DFT results

| crystal | case | method | remark | core-level Ga 2p binding-energy shift (relative to its element's mean in the defect-free film) [eV] |
|---|---|---|---|---|
| reduced-density amorphous InGaZnO4 (ρ = 5.24 g cm⁻³) | Ga atom (with a share of the trapped electrons; neighbours O at 1.86, 1.89 and 1.91 Å; nearest metal Ga at 2.57 Å; 1.57 Å from the defect) at an O vacancy (charge 0; the missing O was bonded to 2 Ga and 1 Zn; nearest metals Ga at 1.4 Å, Ga at 1.6 Å, Zn at 2.2 Å, Ga at 3.3 Å and In at 3.3 Å) | HSE06 ΔSCF on r²SCAN geometries | not checked against measurements; a learned potential made the glass | -0.44 |